Relaxed structures from a DFT study of the reaction Cu(acac)2 → Cu(acac)* + acac* (dissociative adsorption) on bare Co(0001)

They can include metastable forms and reference structures, such as a clean host or a free molecule. Learned potentials proposed many of the starting structures, and made any amorphous part.

A slab (C10Co64CuH14O4, net moment 114.8 μB), relaxed in r2SCAN+rVV10 with the first 32 atoms held:
93
Lattice="9.8533 0 0 -4.9267 8.5332 0 0 0 25" pbc="T T F"
Co 0 1.422 6
Co 2.463 1.422 6
Co 4.927 1.422 6
Co 7.39 1.422 6
Co -1.232 3.555 6
Co 1.232 3.555 6
Co 3.695 3.555 6
Co 6.158 3.555 6
Co -2.463 5.689 6
Co 0 5.689 6
Co 2.463 5.689 6
Co 4.927 5.689 6
Co -3.695 7.822 6
Co -1.232 7.822 6
Co 1.232 7.822 6
Co 3.695 7.822 6
Co 1.232 0.711 8.001
Co 3.695 0.711 8.001
Co 6.158 0.711 8.001
Co 8.622 0.711 8.001
Co 0 2.844 8.001
Co 2.463 2.844 8.001
Co 4.927 2.844 8.001
Co 7.39 2.844 8.001
Co -1.232 4.978 8.001
Co 1.232 4.978 8.001
Co 3.695 4.978 8.001
Co 6.158 4.978 8.001
Co -2.463 7.111 8.001
Co 0 7.111 8.001
Co 2.463 7.111 8.001
Co 4.927 7.111 8.001
Co 2.447 1.417 10.024
Co 7.371 1.419 10.039
Co -1.241 3.546 10.01
Co 1.22 3.561 10.027
Co -2.485 5.71 10.048
Co 0.017 5.734 10.036
Co 2.48 5.68 10.034
Co 3.711 7.826 10.031
Co -0.005 1.42 10.051
Co 4.901 1.44 10.063
Co 6.143 3.535 10.085
Co 3.697 3.573 10.104
Co 4.919 5.695 10.088
Co -3.691 7.798 10.141
Co -1.243 7.795 10.123
Co 1.201 7.829 10.053
Co 8.597 0.727 11.946
Co -1.183 4.947 11.853
Co 1.239 4.962 11.925
Co 2.428 7.137 11.911
Co 1.228 0.736 11.974
Co 3.675 0.715 11.964
Co 6.129 0.735 11.963
Co 0.013 2.847 11.968
Co 2.459 2.842 11.959
Co 7.465 2.839 11.988
Co 6.167 4.892 11.974
Co 4.912 2.867 12.135
Co 3.654 5.047 12.117
Co 4.835 7.16 12.106
Co -0.015 7.123 12.161
Co -2.54 7.042 12.267
O 5.424 4.079 13.75
Cu -2.226 4.938 13.944
C 4.255 6.191 13.985
O -0.272 6.6 14.048
C 4.288 4.741 14.053
O -3.196 6.792 14.111
C 5.366 7.146 14.101
H 3.334 6.602 14.395
H 0.873 0.646 14.641
H 1.536 8.448 14.635
H 3.234 3.002 14.732
H 9.009 0.227 14.792
H 4.883 0.615 14.88
C -4.754 8.386 14.919
C 3.368 4.048 15.019
H 2.391 4.532 15.06
C 0.023 7.052 15.206
C 0.655 8.408 15.288
O -1.488 4.435 15.62
H 3.818 4.076 16.021
H -4.587 8.148 15.977
H 5.857 0.157 16.302
C -0.213 6.325 16.379
C -0.869 5.085 16.513
H 0.16 6.765 17.293
H -0.354 3.458 17.779
C -0.856 4.424 17.869
H -1.882 4.22 18.183
H -0.352 5.019 18.627

A slab (C10Co64CuH14O4, net moment 115.3 μB), relaxed in r2SCAN+rVV10 with the first 32 atoms held:
93
Lattice="9.8533 0 0 -4.9267 8.5332 0 0 0 25" pbc="T T F"
Co 0 1.422 6
Co 2.463 1.422 6
Co 4.927 1.422 6
Co 7.39 1.422 6
Co -1.232 3.555 6
Co 1.232 3.555 6
Co 3.695 3.555 6
Co 6.158 3.555 6
Co -2.463 5.689 6
Co 0 5.689 6
Co 2.463 5.689 6
Co 4.927 5.689 6
Co -3.695 7.822 6
Co -1.232 7.822 6
Co 1.232 7.822 6
Co 3.695 7.822 6
Co 1.232 0.711 8.001
Co 3.695 0.711 8.001
Co 6.158 0.711 8.001
Co 8.622 0.711 8.001
Co 0 2.844 8.001
Co 2.463 2.844 8.001
Co 4.927 2.844 8.001
Co 7.39 2.844 8.001
Co -1.232 4.978 8.001
Co 1.232 4.978 8.001
Co 3.695 4.978 8.001
Co 6.158 4.978 8.001
Co -2.463 7.111 8.001
Co 0 7.111 8.001
Co 2.463 7.111 8.001
Co 4.927 7.111 8.001
Co -0.002 1.424 10.028
Co -1.23 3.553 10.021
Co 1.231 3.56 10.038
Co 3.685 3.562 10.035
Co -3.686 7.828 10.041
Co 3.676 7.817 10.047
Co 2.484 1.418 10.066
Co 4.929 1.412 10.062
Co 7.365 1.416 10.059
Co 6.159 3.59 10.077
Co -2.499 5.705 10.088
Co -0.003 5.716 10.065
Co 2.457 5.713 10.052
Co 4.937 5.683 10.056
Co -1.215 7.825 10.137
Co 1.216 7.824 10.159
Co 1.21 0.736 11.944
Co 8.649 0.722 11.945
Co 7.42 2.839 11.947
Co 4.925 2.887 11.948
Co -1.233 4.944 11.915
Co 3.701 4.984 11.942
Co 4.927 7.117 11.932
Co 0.01 2.839 11.973
Co 2.456 2.868 11.968
Co 1.242 4.926 11.979
Co -2.513 7.128 12.034
Co 3.683 0.793 12.102
Co 6.172 0.789 12.108
Co 2.517 7.087 12.065
Co 6.164 4.973 12.18
Co 0.004 6.987 12.223
O -1.381 7.617 13.626
O 1.379 7.622 13.641
Cu -0.153 4.305 13.901
O 6.908 4.903 14.044
C 3.634 0.35 14.068
C 6.219 0.361 14.067
C 4.923 1.005 14.062
H 4.92 1.996 14.511
H 5.227 6.958 14.462
H 1.565 0.536 14.587
H 8.282 0.52 14.608
H 4.423 5.448 14.823
C 2.544 0.823 14.979
C 7.306 0.854 14.972
H 7.309 1.943 15.036
H 2.566 1.906 15.098
C 6.536 5.431 15.145
C 5.207 6.124 15.179
O -0.51 4.297 15.727
H 2.67 0.351 15.963
H 7.155 0.441 15.978
H 4.952 6.506 16.166
C -2.562 5.391 16.329
C -1.284 4.859 16.562
H -3.035 5.843 17.19
H 0.165 5.577 17.946
C -0.728 4.948 17.961
H -0.408 3.954 18.279
H -1.439 5.35 18.679

A slab (C10Co64CuH14O4, net moment 115.4 μB), relaxed in r2SCAN+rVV10 with the first 32 atoms held:
93
Lattice="9.8533 0 0 -4.9267 8.5332 0 0 0 25" pbc="T T F"
Co 0 1.422 6
Co 2.463 1.422 6
Co 4.927 1.422 6
Co 7.39 1.422 6
Co -1.232 3.555 6
Co 1.232 3.555 6
Co 3.695 3.555 6
Co 6.158 3.555 6
Co -2.463 5.689 6
Co 0 5.689 6
Co 2.463 5.689 6
Co 4.927 5.689 6
Co -3.695 7.822 6
Co -1.232 7.822 6
Co 1.232 7.822 6
Co 3.695 7.822 6
Co 1.232 0.711 8.001
Co 3.695 0.711 8.001
Co 6.158 0.711 8.001
Co 8.622 0.711 8.001
Co 0 2.844 8.001
Co 2.463 2.844 8.001
Co 4.927 2.844 8.001
Co 7.39 2.844 8.001
Co -1.232 4.978 8.001
Co 1.232 4.978 8.001
Co 3.695 4.978 8.001
Co 6.158 4.978 8.001
Co -2.463 7.111 8.001
Co 0 7.111 8.001
Co 2.463 7.111 8.001
Co 4.927 7.111 8.001
Co -0.019 1.435 10.015
Co 2.487 1.428 10.041
Co 7.361 1.422 10.034
Co 1.225 3.558 10.03
Co 3.691 3.591 10.048
Co -2.481 5.665 10.026
Co -0.006 5.698 10.039
Co -3.712 7.823 10.021
Co 4.892 1.408 10.093
Co -1.24 3.554 10.055
Co 6.142 3.57 10.054
Co 2.484 5.691 10.1
Co 1.252 7.798 10.062
Co 3.694 7.823 10.114
Co -1.232 7.851 10.093
Co 4.933 5.723 10.152
Co 1.231 0.782 11.9
Co 2.46 2.834 11.944
Co -2.504 7.058 11.908
Co 6.162 0.699 11.961
Co 8.618 0.801 11.953
Co 4.909 2.808 11.953
Co 0.006 2.87 11.966
Co 7.377 2.858 11.959
Co -1.254 4.988 11.958
Co 1.229 4.968 11.957
Co 0.014 7.091 11.975
Co 3.729 4.926 12.131
Co 6.13 4.938 12.093
Co 2.503 7.111 12.102
Co 4.949 7.222 12.143
Co 3.661 0.642 12.309
O 3.686 7.012 13.763
Cu -3.194 8.188 13.911
C 4.797 4.873 14.029
C 3.581 5.704 14.033
O 3.887 0.065 14.218
H 4.593 3.846 14.341
H 6.355 0.997 14.499
C 6.04 5.334 14.67
H 1.524 5.781 14.661
H 6.769 3.289 14.804
O -3.518 6.516 14.932
H 2.327 4.224 14.961
C 2.462 5.305 14.957
C 4.357 0.755 15.209
H -1.898 4.559 15.201
O 1.363 0.984 15.321
C 6.91 4.26 15.278
C 5.836 0.659 15.409
H 1.189 8.143 15.535
H 2.714 5.633 15.975
C 3.574 1.516 16.062
C 2.154 1.604 16.07
H 6.19 1.238 16.26
H 6.658 4.179 16.342
H 0.697 3.049 16.647
H 4.095 2.058 16.842
C 1.511 2.49 17.109
H 2.216 3.174 17.579
H 1.069 1.855 17.881

A slab (C10Co64CuH14O4, net moment 115.1 μB), relaxed in r2SCAN+rVV10 with the first 32 atoms held:
93
Lattice="9.8533 0 0 -4.9267 8.5332 0 0 0 25" pbc="T T F"
Co 0 1.422 6
Co 2.463 1.422 6
Co 4.927 1.422 6
Co 7.39 1.422 6
Co -1.232 3.556 6
Co 1.232 3.556 6
Co 3.695 3.556 6
Co 6.158 3.556 6
Co -2.463 5.689 6
Co 0 5.689 6
Co 2.463 5.689 6
Co 4.927 5.689 6
Co -3.695 7.822 6
Co -1.232 7.822 6
Co 1.232 7.822 6
Co 3.695 7.822 6
Co 1.232 0.711 8.001
Co 3.695 0.711 8.001
Co 6.158 0.711 8.001
Co 8.622 0.711 8.001
Co 0 2.844 8.001
Co 2.463 2.844 8.001
Co 4.927 2.844 8.001
Co 7.39 2.844 8.001
Co -1.232 4.978 8.001
Co 1.232 4.978 8.001
Co 3.695 4.978 8.001
Co 6.158 4.978 8.001
Co -2.463 7.111 8.001
Co 0 7.111 8.001
Co 2.463 7.111 8.001
Co 4.927 7.111 8.001
Co 0.004 1.43 10.049
Co 7.385 1.427 10.04
Co 1.224 3.562 10.031
Co 3.702 3.559 10.03
Co 6.157 3.551 10.024
Co 2.454 5.687 10.035
Co 1.215 7.817 10.042
Co 2.464 1.416 10.072
Co 4.906 1.42 10.062
Co -1.239 3.582 10.079
Co -2.443 5.687 10.057
Co -0.03 5.7 10.132
Co 4.923 5.723 10.057
Co -3.713 7.814 10.1
Co -1.21 7.826 10.129
Co 3.712 7.833 10.061
Co 6.157 0.718 11.948
Co 2.468 2.878 11.939
Co 6.14 4.948 11.916
Co 3.703 4.959 11.944
Co 2.488 7.111 11.914
Co 8.615 0.742 11.961
Co 1.242 0.755 12.009
Co 4.927 2.849 11.968
Co -0.006 2.854 11.957
Co 7.378 2.855 11.972
Co 1.265 4.963 11.965
Co -2.499 7.126 12.003
Co 3.71 0.739 12.13
Co 0.117 7.103 12.133
Co 4.88 7.098 12.119
Co -1.26 4.986 12.189
O -2.378 8.383 13.625
C 3.737 0.17 14.141
O -1.192 5.486 14.123
Cu -3.066 5.923 14.155
C -0.12 6.301 14.155
O 5.123 6.947 14.175
C -0.122 7.731 14.172
H 2.979 8.418 14.296
H 1.24 4.633 14.369
H 0.794 8.148 14.579
H 9.236 0.923 14.739
H 3.059 2.092 14.792
C 1.054 5.617 14.817
H 1.97 6.204 14.766
C 8.638 0.074 15.094
C 3.755 1.315 15.111
H 4.752 1.748 15.193
C 4.6 7.422 15.258
H 0.792 5.445 15.869
H 8.129 0.352 16.015
O 6.51 5.292 16.013
H 3.448 0.95 16.1
C 4.832 6.894 16.523
C 5.715 5.834 16.827
H 4.286 7.338 17.343
H 5.353 4.27 18.215
C 5.736 5.293 18.232
H 6.766 5.242 18.585
H 5.134 5.883 18.921

A slab (C10Co64CuH14O4, net moment 115 μB), relaxed in r2SCAN+rVV10 with the first 32 atoms held:
93
Lattice="9.8533 0 0 -4.9267 8.5332 0 0 0 25" pbc="T T F"
Co 0 1.422 6
Co 2.463 1.422 6
Co 4.927 1.422 6
Co 7.39 1.422 6
Co -1.232 3.555 6
Co 1.232 3.555 6
Co 3.695 3.555 6
Co 6.158 3.555 6
Co -2.463 5.689 6
Co 0 5.689 6
Co 2.463 5.689 6
Co 4.927 5.689 6
Co -3.695 7.822 6
Co -1.232 7.822 6
Co 1.232 7.822 6
Co 3.695 7.822 6
Co 1.232 0.711 8.001
Co 3.695 0.711 8.001
Co 6.158 0.711 8.001
Co 8.622 0.711 8.001
Co 0 2.844 8.001
Co 2.463 2.844 8.001
Co 4.927 2.844 8.001
Co 7.39 2.844 8.001
Co -1.232 4.978 8.001
Co 1.232 4.978 8.001
Co 3.695 4.978 8.001
Co 6.158 4.978 8.001
Co -2.463 7.111 8.001
Co 0 7.111 8.001
Co 2.463 7.111 8.001
Co 4.927 7.111 8.001
Co -0.003 1.426 10.035
Co 2.472 1.421 10.034
Co 4.926 1.425 10.038
Co 7.375 1.425 10.032
Co -1.239 3.556 10.047
Co 1.221 3.56 10.034
Co 3.697 3.586 10.038
Co -0.01 5.69 10.037
Co -1.255 7.81 10.047
Co 6.147 3.581 10.052
Co -2.492 5.692 10.104
Co 2.477 5.691 10.091
Co -3.694 7.823 10.107
Co 1.237 7.812 10.051
Co 3.692 7.824 10.099
Co 4.922 5.735 10.159
Co 8.615 0.789 11.95
Co 2.457 2.882 11.934
Co 3.716 0.698 11.971
Co 6.156 0.691 11.956
Co 1.219 0.789 11.976
Co 4.912 2.8 11.957
Co 7.384 2.849 11.951
Co 0 2.871 11.972
Co -1.23 4.981 11.966
Co 1.219 4.983 11.959
Co -0.009 7.115 11.952
Co 3.708 4.909 12.11
Co 6.125 4.897 12.123
Co -2.482 7.11 12.111
Co 2.483 7.108 12.08
Co 4.936 7.239 12.204
O 3.568 6.972 13.743
O -3.566 6.917 13.77
Cu 2.517 1.475 13.894
C 4.89 4.951 13.986
C 6.194 5.609 14.047
C 3.614 5.663 14.034
H 4.86 3.968 14.453
H -1.632 5.4 14.712
H 1.582 5.568 14.703
H 7.202 3.974 15.024
H 2.517 4.084 15.012
C -2.632 5.064 15
C 2.56 5.172 14.986
O 1.015 1.509 15.117
O 3.874 1.823 15.241
H -2.842 5.451 16.005
H 2.798 5.539 15.993
C 1.135 1.638 16.373
C 3.613 1.922 16.483
H -0.788 2.423 16.821
H 9.162 0.673 16.876
C -0.159 1.589 17.141
C 2.343 1.829 17.066
H 5.244 3.149 17.084
H 5.57 1.427 17.163
C 4.809 2.184 17.36
H 2.285 1.929 18.141
H -0.015 1.638 18.219
H 4.563 2.194 18.42

A slab (C10Co64CuH14O4, net moment 115 μB), relaxed in r2SCAN+rVV10 with the first 32 atoms held:
93
Lattice="9.8533 0 0 -4.9267 8.5332 0 0 0 25" pbc="T T F"
Co 0 1.422 6
Co 2.463 1.422 6
Co 4.927 1.422 6
Co 7.39 1.422 6
Co -1.232 3.555 6
Co 1.232 3.555 6
Co 3.695 3.555 6
Co 6.158 3.555 6
Co -2.463 5.689 6
Co 0 5.689 6
Co 2.463 5.689 6
Co 4.927 5.689 6
Co -3.695 7.822 6
Co -1.232 7.822 6
Co 1.232 7.822 6
Co 3.695 7.822 6
Co 1.232 0.711 8.001
Co 3.695 0.711 8.001
Co 6.158 0.711 8.001
Co 8.622 0.711 8.001
Co 0 2.844 8.001
Co 2.463 2.844 8.001
Co 4.927 2.844 8.001
Co 7.39 2.844 8.001
Co -1.232 4.978 8.001
Co 1.232 4.978 8.001
Co 3.695 4.978 8.001
Co 6.158 4.978 8.001
Co -2.463 7.111 8.001
Co 0 7.111 8.001
Co 2.463 7.111 8.001
Co 4.927 7.111 8.001
Co -0.004 1.427 10.032
Co 2.471 1.419 10.032
Co 4.925 1.425 10.039
Co 7.374 1.424 10.031
Co -1.238 3.555 10.047
Co 1.222 3.56 10.036
Co 3.696 3.586 10.04
Co -0.009 5.69 10.038
Co -1.255 7.81 10.047
Co 6.147 3.58 10.05
Co -2.491 5.692 10.105
Co 2.476 5.691 10.09
Co -3.695 7.821 10.106
Co 1.238 7.811 10.051
Co 3.692 7.823 10.099
Co 4.922 5.735 10.158
Co 8.615 0.789 11.948
Co 7.385 2.848 11.95
Co 2.458 2.88 11.937
Co 3.713 0.699 11.971
Co 6.155 0.692 11.957
Co 1.213 0.785 11.969
Co 4.912 2.801 11.958
Co 0.001 2.87 11.973
Co -1.228 4.981 11.967
Co 1.218 4.982 11.961
Co -0.01 7.117 11.952
Co 3.706 4.908 12.106
Co 6.127 4.895 12.118
Co -2.483 7.11 12.112
Co 2.481 7.109 12.078
Co 4.934 7.243 12.213
O 3.561 6.952 13.743
O -3.57 6.884 13.765
Cu 2.49 1.458 13.893
C 4.877 4.929 13.99
C 3.604 5.644 14.036
C 6.183 5.578 14.049
H 4.841 3.944 14.452
H -1.641 5.355 14.702
H 1.566 5.552 14.688
H 7.183 3.94 15.028
H 2.499 4.066 15.007
C -2.641 5.03 14.998
C 2.542 5.155 14.98
O 0.989 1.395 15.113
O 3.834 1.831 15.246
H -2.842 5.424 16.003
H 2.77 5.523 15.988
C 1.104 1.492 16.371
C 3.568 1.886 16.491
H 9.156 0.454 16.811
H -0.833 2.201 16.883
C -0.184 1.36 17.139
C 2.304 1.721 17.07
H 5.17 3.147 17.102
H 5.529 1.431 17.186
C 4.751 2.175 17.375
H 2.242 1.788 18.147
H -0.034 1.337 18.217
H 4.497 2.18 18.433

A slab (C10Co64CuH14O4, net moment 115.1 μB), relaxed in r2SCAN+rVV10 with the first 32 atoms held:
93
Lattice="9.8533 0 0 -4.9267 8.5332 0 0 0 25" pbc="T T F"
Co 0 1.422 6
Co 2.463 1.422 6
Co 4.927 1.422 6
Co 7.39 1.422 6
Co -1.232 3.555 6
Co 1.232 3.555 6
Co 3.695 3.555 6
Co 6.158 3.555 6
Co -2.463 5.689 6
Co 0 5.689 6
Co 2.463 5.689 6
Co 4.927 5.689 6
Co -3.695 7.822 6
Co -1.232 7.822 6
Co 1.232 7.822 6
Co 3.695 7.822 6
Co 1.232 0.711 8.001
Co 3.695 0.711 8.001
Co 6.158 0.711 8.001
Co 8.622 0.711 8.001
Co 0 2.844 8.001
Co 2.463 2.844 8.001
Co 4.927 2.844 8.001
Co 7.39 2.844 8.001
Co -1.232 4.978 8.001
Co 1.232 4.978 8.001
Co 3.695 4.978 8.001
Co 6.158 4.978 8.001
Co -2.463 7.111 8.001
Co 0 7.111 8.001
Co 2.463 7.111 8.001
Co 4.927 7.111 8.001
Co 2.463 1.434 10.013
Co 4.955 1.417 10.05
Co -1.238 3.553 10.029
Co 1.221 3.564 10.039
Co 3.69 3.583 10.04
Co 6.141 3.591 10.048
Co -0.003 5.686 10.033
Co -1.253 7.78 9.999
Co 0.009 1.423 10.051
Co 7.361 1.42 10.057
Co -2.499 5.688 10.097
Co 2.48 5.688 10.082
Co -3.691 7.839 10.123
Co 1.244 7.839 10.084
Co 3.696 7.826 10.081
Co 4.922 5.738 10.167
Co 3.684 0.635 11.844
Co 8.616 0.797 11.938
Co 4.879 2.808 11.948
Co 7.386 2.877 11.93
Co -0.007 7.101 11.942
Co 1.265 0.821 12.047
Co -0.008 2.877 11.965
Co 2.448 2.876 11.96
Co -1.235 4.979 11.958
Co 1.225 4.984 11.961
Co 3.705 4.92 12.134
Co 6.117 4.906 12.148
Co -2.49 7.095 12.096
Co 2.474 7.102 12.052
Co 6.137 0.73 12.151
Co 4.93 7.247 12.175
O 3.558 7.028 13.722
O -3.579 6.996 13.755
Cu 3.236 1.625 13.861
C 4.891 5.023 14.008
C 3.604 5.718 14.028
O 5.512 1.171 14.096
C 6.188 5.692 14.055
H 8.062 1.874 14.46
H 4.874 4.057 14.507
H -1.639 5.506 14.726
H 1.572 5.633 14.694
H 7.867 0.197 14.92
C -2.638 5.184 15.028
C 2.553 5.259 14.999
H 7.191 4.098 15.106
H 2.517 4.173 15.081
C 7.61 1.217 15.219
C 6.127 1.394 15.2
O 3.183 1.957 15.719
H -2.851 5.611 16.016
H 2.784 5.681 15.986
H 8.047 1.44 16.191
C 5.48 1.8 16.376
C 4.111 2.033 16.583
H 6.118 1.938 17.239
H 3.151 3.403 17.899
C 3.65 2.433 17.959
H 2.903 1.715 18.304
H 4.463 2.487 18.68

A slab (C10Co64CuH14O4, net moment 115.3 μB), relaxed in r2SCAN+rVV10 with the first 32 atoms held:
93
Lattice="9.8533 0 0 -4.9267 8.5332 0 0 0 25" pbc="T T F"
Co 0 1.422 6
Co 2.463 1.422 6
Co 4.927 1.422 6
Co 7.39 1.422 6
Co -1.232 3.556 6
Co 1.232 3.556 6
Co 3.695 3.556 6
Co 6.158 3.556 6
Co -2.463 5.689 6
Co 0 5.689 6
Co 2.463 5.689 6
Co 4.927 5.689 6
Co -3.695 7.822 6
Co -1.232 7.822 6
Co 1.232 7.822 6
Co 3.695 7.822 6
Co 1.232 0.711 8.001
Co 3.695 0.711 8.001
Co 6.158 0.711 8.001
Co 8.622 0.711 8.001
Co 0 2.844 8.001
Co 2.463 2.844 8.001
Co 4.927 2.844 8.001
Co 7.39 2.844 8.001
Co -1.232 4.978 8.001
Co 1.232 4.978 8.001
Co 3.695 4.978 8.001
Co 6.158 4.978 8.001
Co -2.463 7.111 8.001
Co 0 7.111 8.001
Co 2.463 7.111 8.001
Co 4.927 7.111 8.001
Co -0.002 1.415 10.043
Co 4.936 1.418 10.023
Co 7.382 1.426 10.044
Co 2.452 5.694 10.03
Co -1.26 7.803 10.044
Co 1.223 7.827 10.043
Co 2.434 1.443 10.079
Co 1.244 3.547 10.067
Co 3.663 3.538 10.069
Co -1.238 3.571 10.052
Co 6.16 3.585 10.059
Co -0.019 5.684 10.054
Co 4.94 5.69 10.063
Co -3.698 7.808 10.127
Co 3.708 7.812 10.061
Co -2.477 5.695 10.152
Co 3.716 0.705 11.892
Co 8.596 0.716 11.946
Co -0.009 2.842 11.937
Co 4.948 2.857 11.941
Co 1.234 4.974 11.949
Co 3.663 4.967 11.936
Co 6.172 0.706 12.019
Co 1.208 0.76 12.027
Co 7.389 2.82 11.966
Co 0.041 7.133 11.956
Co 2.446 7.108 11.951
Co -1.181 4.947 12.057
Co 6.098 4.929 12.133
Co 4.846 7.083 12.108
Co 2.471 2.845 12.18
Co -2.37 7.181 12.167
O -2.178 5.734 13.608
O -3.547 8.107 13.619
Cu 4.775 1.418 13.879
C 6.546 5.177 14.083
C 5.329 5.959 14.07
C 5.243 7.403 14.053
O 2.917 2.477 14.161
H 4.481 5.466 14.539
H 8.97 0.57 14.568
H 0.305 2.681 14.602
H 7.455 3.337 14.697
H 1.056 4.234 14.883
C 4.292 8.115 14.966
C 6.718 4.058 15.06
H 3.367 7.553 15.093
H 5.777 3.538 15.241
C 2.309 2.558 15.286
C 0.969 3.22 15.29
O 4.926 1.123 15.755
H 4.767 8.251 15.946
H 7.079 4.471 16.011
H 0.519 3.255 16.281
C 2.845 2.063 16.48
C 4.07 1.392 16.653
H 2.242 2.2 17.368
C 4.44 0.924 18.036
H -0.373 8.371 18.021
H 5.413 1.34 18.305
H 3.705 1.2 18.789
